Crystal; Case; Functional; Remark; Binding energy (positive if bound) relative to interstitial H 2.1 Å into the amorphous SiO2 (Fermi level at the VBM of 4H-SiC) [eV]; Binding energy (positive if bound) relative to interstitial H 2.1 Å into the amorphous SiO2 (Fermi level at mid-gap of 4H-SiC) [eV]; Binding energy (positive if bound) relative to interstitial H 2.1 Å into the amorphous SiO2 (Fermi level at the CBM of 4H-SiC) [eV]
O vacancy with added H near the interface of SiO2 on 4H-SiC(11-20); 0.6 Å deep in a-SiO2, measured from interface 1; DFT-HSE06; "one site in one model; the passivant doesn't stay bonded at the defect; not checked against measurements"; 0.32; -0.19; 0.02